Simulation summary

Q: What does r²SCAN on HSE06 geometries give for the O–O complex (O_i–O_i) in monoclinic hafnium zirconium oxide HfZrO4 (space group #7) (polar orthorhombic phase, Hf and Zr in alternate (001) planes, charge -1, spin 1/2, about C1 symmetry, nucleus: O with 1 Zr at 2.06 Å and 2 Hf at 2.07 to 2.18 Å, 2.55 Å from the atom with the most spin) (remark: this charge is never the stable one; in a test radical the isotropic part was over 25% off the all-electron value)?
A: The Fermi contact hyperfine coupling a_iso of ¹⁷O is -6.60 MHz and the anisotropic ¹⁷O hyperfine coupling constant b (A∥ = a + 2b) is -5.47 MHz.

Task: estimate the r²SCAN+rVV10 result for AlCl3 adsorbed on amorphous SiO2 with 2.1 OSiMe3 and 2.1 OH per nm² (undissociated, 0.69 molecules/nm²) (remark: distant slab atoms move, so it may depend on the cell's size; one small patch, and a learned potential made the glass; the surface is metastable, as it has a lower form).
Answer: Bader charge on the adsorbate (net, positive for electron loss) 0.03 e and adsorption-induced vacuum level shift -0.05 eV

Q: What does r²SCAN-D4//ωB97X-D3(BJ) give for the gas-phase dissociation Te(OH)(OEt) → Te(OEt) + OH (remark: not checked against measurements)?
A: The bond dissociation energy D_0 is 2.77 eV.

Task: estimate the RPBE result for Cl at the Ir(111)/Ti(0001) coincidence interface (area per solute 1.02 nm², surface cell ratio 16:13, relative rotation 13.9°, residual Ti strain 2.7% / 2.7%) (remark: the same calculation in r2SCAN missed its lab check; an idealized interface, with no sites tried inside the Ti; the interface's composition is only metastable; a lower structure may exist; a lower, rearranged form isn't counted; the conductor would break within itself first).
Answer: Rice-Wang ΔW_sep per solute, solute retained on the cleaved Ir surface (< 0 embrittling) -4.01 eV

Task: estimate the PBE0-D3(BJ)//ωB97X-D3(BJ) result for the gas-phase dissociation SiMeF2 → SiMeF + F (remark: not checked against measurements).
Answer: bond dissociation energy D_0 5.21 eV

Task: estimate the HSE06+rVV10 on r²SCAN+rVV10 geometries result for Sb/1H-MoS2 free-standing monolayer with two adjacent top-face S monovacancies (one Sb atom) (as adsorbed, incident from above, supercell with 79 atoms in the sheet).
Answer: HOMO energy relative to the vacuum level on the atom's side -6.24 eV and E_LUMO vs. vacuum level on the side with the atom -5.49 eV

Q: What does rev-vdW-DF2//r²SCAN+rVV10 give for the reaction CoCl2(NH3)* → CoCl2(NH3)(g) at the added Co atom (originally bonded to 3 Co) on Co(0001) carrying one adatom (periodic surface cell, 1.31 nm² in area) (remark: not checked against measurements; a state may be metastable)?
A: The E_des(etch product) is 3.00 eV.

Q: What does HSE06 hybrid DFT give for a Ti atom occupying a Si lattice site (TiSi) in β-Si3N4 (space group #176)?
A: The shortest Ti–N separation, defect charge 0 is 1.87 angstrom, the distance of the Ti atom from the lattice site, charge 0 is 0.08 angstrom, the shortest Ti–N separation, defect charge -1 is 1.93 angstrom, the distance of the Ti atom from the lattice site, charge -1 is 0.18 angstrom, the shortest Ti–N separation, defect charge -2 is 1.95 angstrom and the distance of the Ti atom from the lattice site, charge -2 is 0.35 angstrom.

Q: What does ωB97X-D3(BJ) give for gaseous SiMeBr2⁺ (singlet, cation of: dibromo(methyl)silicon)?
A: The interatomic distance d(Si-C) is 1.819 angstrom, the distance between the central Si atom and a coordinating Br atom is 2.110 angstrom, the θ(Br–Si–Br) is 118 ° and the angle subtended at Si by Br and C is 121 °.

Q: What does PBE0-D3(BJ)//ωB97X-D3(BJ) give for gaseous MoBr (name: molybdenum monobromide) (remark: not checked against measurements)?
A: The EA_vert is 1.10 eV, the adiabatic electron affinity is 1.26 eV and the vertical detachment energy of the anion is 1.43 eV.

Q: What does DFT (PBEsol) give for the band of the umbrella of CH3 bonded to Si (3 modes per cell) at the reacting site after the step O-H* + SiMe3(NMe2) → O-SiMe3* + HNMe2 on a-Al2O3 terminated by OH at an areal density of 7.2 nm⁻² (computational cell 1.1 nm² in area) (remark: such values missed their lab check in r2SCAN+rVV10; one small patch, and a learned potential made the glass; the product may have lower forms)?
A: The intensity-weighted average harmonic wavenumber is 1197 cm^-1.

Task: estimate the LAK on r²SCAN geometries result for a Ga atom (bonded to 4 O; 3.50 Å from the defect) at interstitial H (charge -1; as H on metal; nearest metals In at 1.9 Å, In at 2.1 Å, In at 2.9 Å, In at 3.0 Å and Zn at 3.4 Å) in non-crystalline In–Ga–Zn oxide with [In]:[Ga]:[Zn] = 4:1:1 (remark: such values missed their lab check; a learned potential made the glass; usually not the lowest form at this charge).
Answer: nuclear quadrupole coupling constant C_Q of ⁷¹Ga 12.4 MHz

Task: estimate the r²SCAN + defect scattering theory result for an Os substitutional (OsMo) in cubic Mo (space group #229).
Answer: specific residual resistivity (dilute limit) 1.39 μΩ cm per at.%

Task: estimate the r²SCAN-D4/SMD//B3LYP-D4 result for the Si–N bond-breaking reaction between HF and Si(NH2)3-NHSiH3 (silicon nitride in the cluster approximation) under aqueous conditions (associative pathway, 3 additional explicit waters, etchant concentration 1 mol/L) (remark: this method missed its lab check; probably overstates the barrier, as another protonated group would leave first; ωB97M-V's Si-N barriers are far below those from measured etch rates).
Answer: free energy of activation ΔG_act (25 °C, max. rise from reactants or any prior minimum) 52.3 kJ/mol and per-bond log10 TST rate (rate in s⁻¹) for 1 M etchant at T = 25 °C 3.6

Task: estimate the r2SCAN meta-GGA result for a Br substitutional (BrC) in cubic C (space group #227) (charge state +1).
Answer: Br off-site displacement Δr 0.28 angstrom

Task: estimate the G0W0 from r²SCAN + r²SCAN relaxation energies result for the B interstitial (B_i) in cubic Sc2O3 (remark: a lower state may be missing; a charge may not be stable; the host's gap may be too narrow; not converged with the cell's size; not checked against measurements).
Answer: (+1/0) donor level above the valence band 4.94 eV and (0/−1) acceptor level above the valence band 4.96 eV